According to r2SCAN, the (30-31) surface of TmNi3Ga2 (P6/mmm) (remark: on (30−31), with the saddle 0.87 eV below the gas) has a r2SCAN H2S(g) dissociative chemisorption barrier of 0.00 eV.